| Formula | Case | Theory | Remark | Thermal conductivity (lattice part, 200 K) [W m-1 K-1] | Thermal conductivity (lattice part, 400 K) [W m-1 K-1] | Thermal conductivity (lattice part, 600 K) [W m-1 K-1] |
|---|---|---|---|---|---|---|
| zincblende boron phosphide | Ti_i, defect charge +1, spin moment 3 μB, concentration 1·10²⁰ cm⁻³, neglecting scattering by free electrons and holes | HSE06 (partly with r2SCAN force constants) + T-matrix and Boltzmann transport | the same calculation in r2SCAN missed its lab check on dopants that give free carriers; leaves out scattering by the defect's spin or reorientation | 323 | 152 | 110 |